Simulation summary

Within DFT-LDA, TiNiAl2 (space group Cmcm, No. 63) (on the lattice of ScNiAl2) is found to have a density of states within about 0.2 eV of the Fermi level of 0.694 states/eV per atom.
Within r2SCAN meta-GGA, B4N2PAs (space group Pmm2) is found to have a lowest optical phonon at the zone centre (negative if imaginary) of 212.1 cm⁻¹, a mean lattice thermal conductivity at 300 K of 39.89 W/(m K) and a mean lattice thermal conductivity at 300 K with a single isotope of each element of 40.45 W/(m K).